{"formula": "MAX-phase Ti2AlN(0001)/orthorhombic BaSiO3(001)", "xc": "r2SCAN+rVV10", "remark": "this method failed a lab check: work of separation", "work of separation [J/m²]": 0.969}
{"formula": "tetragonal HfH2(101)/chalcopyrite AgAlTe2(110)", "xc": "r2SCAN+rVV10", "shortest distance across [Å]": 2.17, "interface dipole [eV]": -0.801}
{"formula": "CsCl-type YbIn(111)/MAX-phase V2GaC(0001)", "xc": "r2SCAN+rVV10", "work of separation [J/m²]": 2.93, "shortest distance across [Å]": 2.80, "contact potential [eV]": -0.430}
{"formula": "cubic Ag2O(110)/orthorhombic Sb2Se3(100)", "xc": "r2SCAN+rVV10", "work of separation [J/m²]": 0.781, "shortest distance across [Å]": 2.00, "interface dipole [eV]": -0.546}
{"formula": "Al3InP4", "sg": "#215", "xc": "an estimate of the branch point (r2SCAN+rVV10)", "height of the branch point above the valence-band top [eV]": 0.88}
{"formula": "tetragonal CaHCl(001)/tetragonal CuGaSe2(101), lattice match 2", "xc": "r2SCAN+rVV10", "work of separation [J/m²]": 0.162, "shortest distance across [Å]": 3.33, "interface dipole [eV]": -0.0129}
{"formula": "anti-ThCr2Si2-type Gd2BiO2(001) deposited on cubic CdSe(100)", "xc": "r2SCAN+rVV10 with HSE06 band edges", "remark": "this method failed a lab check: a barrier's change between two metals on one substrate; 4f levels left out", "electron barrier [eV]": -0.426, "hole barrier [eV]": 1.82}
{"formula": "hexagonal Tb(0001)/hexagonal Hf5Si3(10-11)", "xc": "r2SCAN+rVV10", "work of separation [J/m²]": 2.97, "shortest distance across [Å]": 2.83, "contact potential [eV]": -0.597}
{"formula": "tetragonal YSi2(101)/ZrSi2-type HfGe2(001)", "xc": "r2SCAN+rVV10", "work of separation [J/m²]": 2.56, "shortest distance across [Å]": 2.54, "contact potential [eV]": -0.697}
{"formula": "fcc Pt(110)/orthorhombic Pd7Se4(100), lattice match 3", "xc": "r2SCAN+rVV10", "work of separation [J/m²]": 2.92, "shortest distance across [Å]": 2.37, "contact potential [eV]": 0.735}
{"formula": "orthorhombic RuB2(001)/hexagonal WS2(0001)", "xc": "r2SCAN+rVV10", "remark": "this method failed a lab check: work of separation", "work of separation [J/m²]": 1.34}
{"formula": "orthorhombic IrSi(011)/orthorhombic MgB7(011)", "xc": "r2SCAN+rVV10", "shortest distance across [Å]": 1.96, "interface dipole [eV]": -0.0940}
{"formula": "δ-Ni2Si(001)/trigonal Ag2F(01-11)", "xc": "r2SCAN+rVV10", "work of separation [J/m²]": 1.99, "shortest distance across [Å]": 1.80, "contact potential [eV]": 0.0482}
{"formula": "In0.25Ga0.75Sb/AlSb interface grown on GaSb(001)", "xc": "HSE06 + SOC", "electron barrier from the first layer into the second [eV]": 0.540, "hole barrier from the first layer into the second [eV]": 0.516, "theoretical first layer's gap [eV]": 0.400, "theoretical second layer's gap [eV]": 1.46}
{"formula": "amorphous Si0.9Al0.1N1.3 on GaN", "xc": "r2SCAN with hybrid band edges", "remark": "a learned potential made the glass", "hole barrier [eV]": 0.0910}
{"formula": "orthorhombic RuP2(101)/monoclinic Ga2O3(100) heterostructure, lattice match 2", "xc": "r2SCAN+rVV10 with HSE06 band edges", "valence offset (film less substrate) [eV]": 3.06, "conduction offset (film less substrate) [eV]": -0.0569}
{"formula": "Ag(111)/Zr-terminated 211 MAX-type Zr2SnC(0001)", "xc": "r2SCAN+rVV10", "work of separation [J/m²]": 2.94, "work of adhesion (at most twice the metal's surface energy) [J/m²]": 2.48, "contact angle [degrees]": 0, "spacing [Å]": 2.53}
{"formula": "Sr(001)/fluorite-type CaF2(111)", "xc": "r2SCAN+rVV10", "remark": "this method failed a lab check: a work of adhesion's change between two substrates", "work of separation [J/m²]": 0.380, "work of adhesion (at most twice the metal's surface energy) [J/m²]": 0.385, "contact angle [degrees]": 94.6}
{"formula": "Cu solute in Ni at 900 K", "xc": "DFT (r2SCAN)", "free energy of segregation to grain boundaries [eV]": -0.156, "segregation energy at the deepest site [eV]": -0.176, "volume added per dissolved atom [Å³]": 0.826}
{"formula": "Mo3Ga on amorphous ZrO2", "xc": "DFT (r2SCAN)", "remark": "a learned potential made the glass", "work function of the parted electrode [eV]": 4.15, "unrelaxed work of separation [J/m²]": 1.81}
{"formula": "Fe3Ge", "sg": "Pm-3m", "xc": "DFT (r2SCAN)", "net moment [μB per atom]": 1.9, "measured": "saturation moment per atom 1.65 μB (cubic L1_2 (ε1), 0 K)"}
{"formula": "hexagonal LaCu2(10-11) deposited on trigonal CaSb2O6(10-12)", "xc": "r2SCAN+rVV10 with HSE06 band edges", "remark": "this method failed a lab check: a barrier's change between two metals on one substrate", "electron barrier [eV]": 0.113, "hole barrier [eV]": 4.69}
{"formula": "tetragonal CuAlS2(110)/cubic GaP(110) heterostructure", "xc": "r2SCAN+rVV10 with HSE06 band edges", "valence offset (film less substrate) [eV]": -0.603, "conduction offset (film less substrate) [eV]": 0.320}
{"formula": "2D heterostructure PdSe2/MoSSe", "xc": "r2SCAN+rVV10 with HSE06 band edges", "electron barrier from the lower sheet into the upper [eV]": -0.0487}